Computed values

Task: estimate the GGA-PBEsol result for InAgO (P4/mmm) (remark: doubtful).
Answer: mean Fermi velocity 6.509 10⁵ m/s

Q: What does PBE+D3(BJ) give for AuGaSe2 (P3m1) (on the lattice of AuScSe2) (remark: doubtful)?
A: The mean Fermi velocity is 3.603 10⁵ m/s.

When unstrained MnTe (NiAs type, P63/mmc) is measured, the ordered moment is 5 μB (for Mn).
Task: estimate the GGA-PBE result for alpha-MnTe (P63/mmc) (+1% uniaxial strain along [1-100]).
Answer: mean Fermi velocity 2.813 10⁵ m/s, largest spin moment on one atom 3.865 μB, energy relative to the unstrained cell 0.240 meV/atom and uniaxial stress, positive in tension 0.561 GPa

Q: What does BLYP give for CsCl-type LiAu (Pm-3m, No. 221) (remark: doubtful)?
A: The mean Fermi velocity is 11.17 10⁵ m/s.

Q: What does r²SCAN give for SnNiCoSi (P4mm, No. 99) (-1.5% biaxial strain in the (001) plane)?
A: The mean Fermi velocity is 3.637 10⁵ m/s, the energy relative to the unstrained cell is 3.218 meV/atom and the mean in-plane stress, positive in tension is -1.854 GPa.

Q: What does WC give for CdY (Pm-3m, No. 221) (on the lattice of YZn)?
A: The mean Fermi velocity is 2.529 10⁵ m/s.

Task: estimate the RPBE result for RhCo (P2₁/m, No. 11) (on the lattice of CoFe) (remark: doubtful).
Answer: mean Fermi velocity 2.478 10⁵ m/s

Task: estimate the GGA-PBEsol result for L11 CuPt (R-3m, No. 166) (+1% biaxial strain in the (0001) plane).
Answer: mean Fermi velocity 7.144 10⁵ m/s, energy relative to the unstrained cell 3.082 meV/atom and mean in-plane stress, positive in tension 3.887 GPa